SrZnGa in Imm2, No. 44
functional: DFT (r2SCAN)
volume-normalized absorption cross section of a small nanosphere in water (400–700 nm): 17 μm²/μm³
volume-normalized absorption cross section of a small nanosphere in water (700–1350 nm): 5.1 μm²/μm³